DFT results

| Formula | System | Functional | Remark | Result |
|---|---|---|---|---|
| pristine W(100) | one impact of a neutral 15 eV He atom, incident along the normal, on a line that passes 0.70 Å from W at the top and 1.57 Å from W 1.5 Å below the top, slab at 0 K, depths below the host's highest atom, negative above it | r2SCAN molecular dynamics | one trajectory, not a mean | distance from the projectile to its nearest atom (at 0.5 fs) 3.49 Å; distance from the projectile to its nearest atom (at 2.9 fs) 2.86 Å; distance from the projectile to its nearest atom (at 5.3 fs) 2.24 Å; distance from the projectile to its nearest atom (at 7.8 fs) 1.63 Å; distance from the projectile to its nearest atom (at 11.1 fs) 1.18 Å; distance from the projectile to its nearest atom (at 14 fs) 1.65 Å |
| graphite(0001) | one impact of a neutral 48 eV Ar atom, incident along the normal, on a line that passes 0.08 Å from C at the top and 1.36 Å from C at the top, slab at 0 K, depths below the host's highest atom, negative above it | r2SCAN molecular dynamics | one trajectory, not a mean | distance from the projectile to its nearest atom (at 0.9 fs) 3.42 Å; distance from the projectile to its nearest atom (at 5.1 fs) 2.77 Å; distance from the projectile to its nearest atom (at 9.4 fs) 2.14 Å; distance from the projectile to its nearest atom (at 14 fs) 1.56 Å; distance from the projectile to its nearest atom (at 18.3 fs) 1.27 Å; distance from the projectile to its nearest atom (at 20.5 fs) 1.34 Å |
| bare monoclinic HfO2(-111) | one impact of a neutral 15 eV Ar atom, incident along the normal, on a line that passes 0.80 Å from O 1.2 Å below the top and 1.59 Å from Hf 1.2 Å below the top, slab at 0 K, depths below the host's highest atom, negative above it | r2SCAN molecular dynamics | one trajectory, not a mean | distance from the projectile to its nearest atom (at 53.2 fs) 2.18 Å; distance from the projectile to its nearest atom (at 75.5 fs) 2.28 Å; distance from the projectile to its nearest atom (at 114.5 fs) 3.05 Å; distance from the projectile to its nearest atom (at 132.5 fs) 3.23 Å; distance from the projectile to its nearest atom (at 150.5 fs) 3.71 Å; distance from the projectile to its nearest atom (at 186 fs) 4.14 Å |
| F/Si(100)-(2×1) (two F per dimer, one on each atom) | one impact of a neutral 15 eV Ar atom, incident along the normal, aimed at a point 0.1 Å from the highest Si atom, on a line that passes 0.59 Å from F 1.5 Å above the top and 0.10 Å from Si at the top, slab at 0 K, depths below the host's highest atom, negative above it | r2SCAN molecular dynamics | one trajectory, not a mean | distance from the projectile to its nearest atom (at 1.3 fs) 3.25 Å; distance from the projectile to its nearest atom (at 8.9 fs) 2.61 Å; distance from the projectile to its nearest atom (at 16.7 fs) 2.02 Å; distance from the projectile to its nearest atom (at 23.7 fs) 1.72 Å; distance from the projectile to its nearest atom (at 25.8 fs) 1.73 Å; distance from the projectile to its nearest atom (at 40.1 fs) 2.66 Å |
| rearranged form of amorphous SiO2 with F | one impact of a neutral 35 eV Ar atom, incident along the normal, aimed at a point 0.1 Å from the middle of the widest gap between the top atoms, on a line that passes 1.84 Å from F 0.5 Å below the top and 1.56 Å from O 1.2 Å below the top, slab at 0 K, depths below the host's highest atom, negative above it | r2SCAN molecular dynamics | one trajectory, not a mean; a learned potential made the glass | distance from the projectile to its nearest atom (at 33 fs) 2.36 Å; distance from the projectile to its nearest atom (at 38.9 fs) 2.05 Å; distance from the projectile to its nearest atom (at 48.6 fs) 1.63 Å; distance from the projectile to its nearest atom (at 76.9 fs) 2.34 Å; distance from the projectile to its nearest atom (at 207.7 fs) 2.52 Å; distance from the projectile to its nearest atom (at 318.2 fs) 2.48 Å |
| pristine Cu(111) | one impact of a neutral 50 eV Ar atom, incident along the normal, aimed at a point 0.1 Å from the middle of the widest gap between the top atoms, on a line that passes 1.36 Å from Cu at the top and 1.47 Å from Cu at the top, slab at 0 K, depths below the host's highest atom, negative above it | r2SCAN molecular dynamics | one trajectory, not a mean | distance from the projectile to its nearest atom (at 0.8 fs) 3.96 Å; distance from the projectile to its nearest atom (at 5 fs) 3.36 Å; distance from the projectile to its nearest atom (at 9.2 fs) 2.78 Å; distance from the projectile to its nearest atom (at 13.4 fs) 2.24 Å; distance from the projectile to its nearest atom (at 17.8 fs) 1.78 Å; distance from the projectile to its nearest atom (at 21.6 fs) 1.55 Å |
| pristine Pt(111) | one impact of a neutral 6.8 eV Xe atom, incident at 45° from the normal, on a line that passes 1.30 Å from Pt at the top and 0.93 Å from Pt at the top, slab at 0 K, depths below the host's highest atom, negative above it | r2SCAN molecular dynamics | one trajectory, not a mean | distance from the projectile to its nearest atom (at 1.3 fs) 4.45 Å; distance from the projectile to its nearest atom (at 24 fs) 3.89 Å; distance from the projectile to its nearest atom (at 44.4 fs) 3.44 Å; distance from the projectile to its nearest atom (at 64.9 fs) 3.06 Å; distance from the projectile to its nearest atom (at 85.6 fs) 2.80 Å; distance from the projectile to its nearest atom (at 107.5 fs) 2.40 Å |
| pristine Mo(110) | one impact of a neutral 5 eV H atom, incident along the normal, on a line that passes 0.87 Å from Mo at the top and 0.84 Å from Mo 2.1 Å below the top, slab at 0 K, depths below the host's highest atom, negative above it | r2SCAN molecular dynamics | one trajectory, not a mean; leaves out the loss to the electrons, which may be larger | distance from the projectile to its nearest atom (at 0.3 fs) 2.85 Å; distance from the projectile to its nearest atom (at 2.1 fs) 2.25 Å; distance from the projectile to its nearest atom (at 3.8 fs) 1.68 Å; distance from the projectile to its nearest atom (at 5.6 fs) 1.24 Å; distance from the projectile to its nearest atom (at 5.9 fs) 1.22 Å; distance from the projectile to its nearest atom (at 7.7 fs) 1.50 Å |
| monolayer of MoS2 | one impact of a neutral 25 eV He atom, incident along the normal, aimed at a point 0.1 Å from the highest Mo atom, on a line that passes 1.77 Å from S at the top and 1.80 Å from S at the top, slab at 0 K, depths below the host's highest atom, negative above it | r2SCAN molecular dynamics | one trajectory, not a mean | distance from the projectile to its nearest atom (at 12.5 fs) 1.37 Å; distance from the projectile to its nearest atom (at 14.9 fs) 1.86 Å; distance from the projectile to its nearest atom (at 17.1 fs) 2.11 Å; distance from the projectile to its nearest atom (at 19.1 fs) 2.52 Å; distance from the projectile to its nearest atom (at 21.2 fs) 3.02 Å |
| rearranged a-Si3N4 + F + NH system | one impact of a neutral 50 eV Ar atom, incident along the normal, on a line that passes 1.77 Å from H 0.7 Å above the top and 1.30 Å from N at the top, slab at 0 K, depths below the host's highest atom, negative above it | r2SCAN molecular dynamics | one trajectory, not a mean; a learned potential made the glass | distance from the projectile to its nearest atom (at 0.8 fs) 3.04 Å; distance from the projectile to its nearest atom (at 5 fs) 2.54 Å; distance from the projectile to its nearest atom (at 9.2 fs) 2.14 Å; distance from the projectile to its nearest atom (at 13.5 fs) 1.83 Å; distance from the projectile to its nearest atom (at 18.2 fs) 1.75 Å; distance from the projectile to its nearest atom (at 23.7 fs) 1.55 Å |